First-principles data

Compound & Space group & System & Method & Remark & Result \\
\hline
α-Al2O3 & R-3c & Ge on Al's site, net spin 1 μB at charge 0 and 0 μB at charge -1 & DD-r2SCAN & one charge is never the lowest (negative U) & ΔQ in the one-dimensional configuration coordinate diagram (0/-1) 2.20 amu^½ Å; maximum ionic displacement between the 0 and -1 charge states 0.18 Å \\
gallium arsenide GaAs & - & hydrogen–arsenic complex (H_i–As_Ga), total magnetic moment 1 μB for q = 0 and 0 μB for q = -1 & DFT (r2SCAN) & one charge is never the lowest (negative U) & ΔQ in the one-dimensional configuration coordinate diagram (0/-1) 1.25 amu^½ Å; maximum ionic displacement between the 0 and -1 charge states 0.04 Å \\
anatase (O2Ti) & - & cobalt dopant on a titanium site (Co_Ti), total magnetic moment 4 μB for q = -1 and 3 μB for q = -2 & DFT (r2SCAN) & - & ΔQ in the one-dimensional configuration coordinate diagram (-1/-2) 1.28 amu^½ Å; maximum ionic displacement between the -1 and -2 charge states 0.11 Å \\
monoclinic HfO2 & P21/c & Ba on Hf's site next to F on O's site, on the O site with 3 Hf neighbours at a mean 2.08 Å, net spin 1 μB at charge -2 and 0 μB at charge -3 & DD-r2SCAN & it has rearranged away from the named sites; one charge is never the lowest (negative U) & ΔQ in the one-dimensional configuration coordinate diagram (-2/-3) 2.39 amu^½ Å; maximum ionic displacement between the -2 and -3 charge states 0.12 Å \\